DFT results

With HISS, we obtain for Zr substituting for Y (10-fold site) in Y2NiGe6 (Pm) (1 in 8) a density of states within about 0.4 eV of the Fermi level of 0.192 states/eV per atom.
Calculations on Ru at the Fe position (Ru_Fe) (10-fold site) in Fe2Te (P-3m1, No. 164) (sublattice concentration 1/16) with DFT (r2SCAN) yield a density of states within about 0.4 eV of the Fermi level of 0.586 states/eV per atom, a spin polarisation near the Fermi level of -23.08 %, a net spin moment of the cell of 43.35 μB and a largest spin moment on one atom of 2.955 μB.